DFT results

Crystal	Case	Functional	Remark	Result
amorphous InGaZnO4 generated with a cooling rate of 270 K/ps	mean spectrum of 64 random O atoms, defect-free, 1 eV broadening, energy scale calibrated to ZnO's measured peak	LAK with a full core hole on r2SCAN geometries	such values missed their lab check; a learned potential made the glass	O K-edge absorption threshold (taken at a cross-section of 0.25 Mb) 531.85 eV; center of mass of the O K-edge XAS spectrum between 528 and 548 eV 538.46 eV; O K-edge absorption peak energy (single peak) 534.3 eV
amorphous mixed oxide of indium, gallium and zinc in the atomic proportions 2:1:3	O atom (neighbours Ga at 1.86 Å (which has 4 O), Zn at 2.10 Å (4 O), Zn at 2.19 Å (4 O), In at 2.19 Å (5 O); 2.37 Å from the defect) at an O vacancy (charge 0; the missing O was bonded to 2 In, 1 Ga and 1 Zn; nearest metals In at 1.9 Å, In at 2.2 Å, Ga at 2.4 Å, Zn at 3.0 Å and Zn at 3.4 Å), 1 eV broadening, energy scale calibrated to ZnO's measured peak	r2SCAN with a full core hole	such values missed their lab check; a learned potential made the glass; includes a lasting rearrangement of the glass	O K-edge absorption threshold (taken at a cross-section of 0.25 Mb) 531.63 eV; center of mass of the O K-edge XAS spectrum between 528 and 548 eV 538.46 eV; E_peak (O K-edge XAS, peak 1 of 3) 534.7 eV; O K-edge XAS peak position (peak 2 of 3) 539.9 eV; energy of the 3rd of 3 peaks in the O K-edge XAS spectrum 546.0 eV
amorphous In-Ga-Zn oxide (In:Ga:Zn = 1:4:1)	O atom (neighbours Ga at 1.79 Å (which has 4 O), Ga at 1.84 Å (5 O), Ga at 2.08 Å (6 O)), defect-free, quenched sample 1, 1 eV broadening, energy scale calibrated to ZnO's measured peak	LAK with a full core hole on r2SCAN geometries	such values missed their lab check; a learned potential made the glass	O K-edge absorption threshold (taken at a cross-section of 0.25 Mb) 532.64 eV; center of mass of the O K-edge XAS spectrum between 528 and 548 eV 538.99 eV; E_peak (O K-edge XAS, peak 1 of 3) 534.7 eV; O K-edge XAS peak position (peak 2 of 3) 539.0 eV; energy of the 3rd of 3 peaks in the O K-edge XAS spectrum 543.9 eV
amorphous mixed oxide of indium, gallium and zinc in the atomic proportions 1:3:2	O atom (neighbours Zn at 1.89 Å (which has 3 O), Zn at 1.96 Å (4 O), Zn at 2.00 Å (4 O), Zn at 2.10 Å (4 O); 2.46 Å from the defect) at an O vacancy (charge +2; the missing O was bonded to 1 In, 1 Ga and 2 Zn; nearest metals Ga at 1.9 Å, Zn at 2.3 Å, Zn at 2.3 Å, In at 2.8 Å and Zn at 3.4 Å), 1 eV broadening, energy scale calibrated to ZnO's measured peak	r2SCAN with a full core hole	such values missed their lab check; a learned potential made the glass	O K-edge absorption threshold (taken at a cross-section of 0.25 Mb) 532.04 eV; center of mass of the O K-edge XAS spectrum between 528 and 548 eV 538.61 eV; E_peak (O K-edge XAS, peak 1 of 4) 533.6 eV; O K-edge XAS peak position (peak 2 of 4) 536.4 eV; energy of the 3rd of 4 peaks in the O K-edge XAS spectrum 541.9 eV; energy position of peak 4 of 4 in the O K-edge X-ray absorption near-edge structure 546.8 eV
amorphous mixed oxide of indium, gallium and zinc in the atomic proportions 3:2:1	O atom (of a hydroxyl; neighbours Ga at 1.90 Å (which has 4 O), In at 2.21 Å (6 O); H at 0.976 Å; 0.98 Å from the defect) at interstitial H (charge +1; as a hydroxyl; nearest metals Ga at 2.4 Å, Ga at 2.7 Å, In at 2.8 Å, Ga at 3.1 Å and Ga at 3.4 Å), 1 eV broadening, energy scale calibrated to ZnO's measured peak	r2SCAN with a full core hole	such values missed their lab check; a learned potential made the glass	O K-edge absorption threshold (taken at a cross-section of 0.25 Mb) 533.95 eV; center of mass of the O K-edge XAS spectrum between 528 and 548 eV 539.31 eV; E_peak (O K-edge XAS, peak 1 of 2) 536.4 eV; O K-edge XAS peak position (peak 2 of 2) 538.5 eV
amorphous Ga-Zn oxide (Ga:Zn = 2:1)	O atom (neighbours Ga at 1.83 Å (which has 4 O), Ga at 1.86 Å (4 O), Zn at 1.89 Å (4 O)), defect-free, quenched sample 5, 1 eV broadening, energy scale calibrated to ZnO's measured peak	LAK with a full core hole on r2SCAN geometries	such values missed their lab check; a learned potential made the glass	O K-edge absorption threshold (taken at a cross-section of 0.25 Mb) 533.02 eV; center of mass of the O K-edge XAS spectrum between 528 and 548 eV 538.66 eV; E_peak (O K-edge XAS, peak 1 of 3) 534.9 eV; O K-edge XAS peak position (peak 2 of 3) 537.1 eV; energy of the 3rd of 3 peaks in the O K-edge XAS spectrum 543.7 eV
amorphous indium-zinc oxide (1:2 In:Zn)	O atom (neighbours Zn at 1.95 Å (which has 4 O), Zn at 1.96 Å (4 O), Zn at 2.01 Å (4 O), In at 2.28 Å (7 O)), defect-free, quenched sample 3, 1 eV broadening, energy scale calibrated to ZnO's measured peak	r2SCAN with half a core hole	such values missed their lab check; a learned potential made the glass	O K-edge absorption threshold (taken at a cross-section of 0.25 Mb) 531.57 eV; center of mass of the O K-edge XAS spectrum between 528 and 548 eV 538.70 eV; E_peak (O K-edge XAS, peak 1 of 2) 534.0 eV; O K-edge XAS peak position (peak 2 of 2) 538.0 eV
amorphous mixed oxide of indium, gallium and zinc in the atomic proportions 2:3:1	O atom (neighbours Ga at 1.88 Å (which has 5 O), Ga at 1.97 Å (5 O), In at 2.14 Å (6 O), In at 2.26 Å (6 O)), defect-free, quenched sample 3, 1 eV broadening, energy scale calibrated to ZnO's measured peak	r2SCAN with half a core hole	such values missed their lab check; a learned potential made the glass	O K-edge absorption threshold (taken at a cross-section of 0.25 Mb) 532.53 eV; center of mass of the O K-edge XAS spectrum between 528 and 548 eV 539.48 eV; E_peak (O K-edge XAS, peak 1 of 4) 534.9 eV; O K-edge XAS peak position (peak 2 of 4) 537.9 eV; energy of the 3rd of 4 peaks in the O K-edge XAS spectrum 541.9 eV; energy position of peak 4 of 4 in the O K-edge X-ray absorption near-edge structure 547.4 eV
amorphous gallium-zinc oxide (1:5 Ga:Zn)	O atom (of a hydroxyl; neighbours Ga at 1.90 Å (which has 4 O), Zn at 2.19 Å (4 O), Zn at 2.41 Å (4 O); H at 0.991 Å; 0.99 Å from the defect) at interstitial H (charge +1; as a hydroxyl; nearest metals Zn at 2.4 Å, Ga at 2.5 Å, Zn at 2.6 Å, Zn at 2.6 Å and Zn at 2.8 Å), 1 eV broadening, energy scale calibrated to ZnO's measured peak	r2SCAN with a full core hole	such values missed their lab check; a learned potential made the glass; includes a lasting rearrangement of the glass	O K-edge absorption threshold (taken at a cross-section of 0.25 Mb) 533.47 eV; center of mass of the O K-edge XAS spectrum between 528 and 548 eV 539.32 eV; E_peak (O K-edge XAS, peak 1 of 3) 535.4 eV; O K-edge XAS peak position (peak 2 of 3) 537.2 eV; energy of the 3rd of 3 peaks in the O K-edge XAS spectrum 546.2 eV
amorphous In-Ga oxide (In:Ga = 1:2)	O atom (neighbours Ga at 1.98 Å (which has 6 O), In at 2.12 Å (5 O), In at 2.12 Å (5 O), Ga at 2.34 Å (5 O)), defect-free, quenched sample 2, 1 eV broadening, energy scale calibrated to ZnO's measured peak	LAK with a full core hole on r2SCAN geometries	such values missed their lab check; a learned potential made the glass	O K-edge absorption threshold (taken at a cross-section of 0.25 Mb) 531.21 eV; center of mass of the O K-edge XAS spectrum between 528 and 548 eV 538.68 eV; E_peak (O K-edge XAS, peak 1 of 3) 532.2 eV; O K-edge XAS peak position (peak 2 of 3) 534.8 eV; energy of the 3rd of 3 peaks in the O K-edge XAS spectrum 539.7 eV
amorphous indium-zinc oxide (2:1 In:Zn)	O atom (neighbours Zn at 1.89 Å (which has 4 O), In at 2.16 Å (6 O), In at 2.21 Å (6 O)), defect-free, quenched sample 6, 1 eV broadening, energy scale calibrated to ZnO's measured peak	r2SCAN with a full core hole	such values missed their lab check; a learned potential made the glass	O K-edge absorption threshold (taken at a cross-section of 0.25 Mb) 530.99 eV; center of mass of the O K-edge XAS spectrum between 528 and 548 eV 538.41 eV; E_peak (O K-edge XAS, peak 1 of 3) 532.9 eV; O K-edge XAS peak position (peak 2 of 3) 537.0 eV; energy of the 3rd of 3 peaks in the O K-edge XAS spectrum 541.6 eV
amorphous Ga-Zn oxide (Ga:Zn = 5:1)	O atom (neighbours Ga at 1.85 Å (which has 4 O), Ga at 1.86 Å (5 O), Zn at 2.01 Å (5 O)), defect-free, quenched sample 1, rearranged to a lower form, 1 eV broadening, energy scale calibrated to ZnO's measured peak	LAK with a full core hole on r2SCAN geometries	such values missed their lab check; a learned potential made the glass	O K-edge absorption threshold (taken at a cross-section of 0.25 Mb) 532.62 eV; center of mass of the O K-edge XAS spectrum between 528 and 548 eV 538.68 eV; E_peak (O K-edge XAS, peak 1 of 3) 534.4 eV; O K-edge XAS peak position (peak 2 of 3) 538.9 eV; energy of the 3rd of 3 peaks in the O K-edge XAS spectrum 543.3 eV